At the PBE+D3(BJ) level, trigonal selenium [No. 154] (under 4.5 GPa pressure) shows an a of 3.813 Å, a unit-cell parameter c of 5.160 Å, a crystallographic density D_x of 6.056 g/cm³, an average nearest-neighbor distance ⟨d_NN⟩ of 2.468 Å, a min. Se–1NN distance of 2.468 Å and a distance from Se to its farthest first-shell neighbor of 2.468 Å. Measurements on Se (P3121) at ambient pressure find a = 4.36, c = 4.95 Å (298 K, crystalline). Measurements on Se (α, blue, hexagonal, P3121) at ambient pressure find a density of 4.79 g/cm³ (293 K).